Simulation summary

According to PET-OMat-S (machine-learned potential), tetragonal Fe1 Ni1 Pt1 (space group I4mm) (+0.8% biaxial strain parallel to (110)) (remark: without LO-TO splitting) has a highest-frequency Γ mode without LO–TO splitting of 257 cm-1.
At the HSE06 level, monoclinic V1 Zn5 (space group P2/m) (in the ZrZn$_5$ lattice) (remark: without LO-TO splitting) shows a highest-frequency Γ mode without LO–TO splitting of 205 cm-1.
According to r2SCAN, half-Heusler HfPtGe (space group F-43m) (+2.4% uniaxial strain along [001]) (remark: without LO-TO splitting) has a highest-frequency Γ mode without LO–TO splitting of 181 cm-1.
According to r2SCAN, monoclinic Br2 I4 Na1 Rb2 Rh1 (space group C2/m) (P = 2 GPa) (remark: without LO-TO splitting) has a highest-frequency Γ mode without LO–TO splitting of 266 cm-1.
At the PBEsol level, orthorhombic ordered Ba$_{0.5}$Sr$_{0.5}$Ag$_2$GeSi (space group Amm2) (+1.5% biaxial strain parallel to (001)) (remark: without LO-TO splitting) shows a highest-frequency Γ mode without LO–TO splitting of 312 cm-1.
According to PBEsol, A15 V$_3$Sb (remark: without LO-TO splitting) has a highest-frequency Γ mode without LO–TO splitting of 279 cm-1.
At the PBEsol level, CsInSe2 (space group I-4m2) (remark: without LO-TO splitting) shows a highest-frequency Γ mode without LO–TO splitting of 216 cm-1.
According to PET-OMat-S (machine-learned potential), Hf2Ta2Al3 (space group P6/mmm) (remark: without LO-TO splitting) has a highest-frequency Γ mode without LO–TO splitting of 470 cm-1.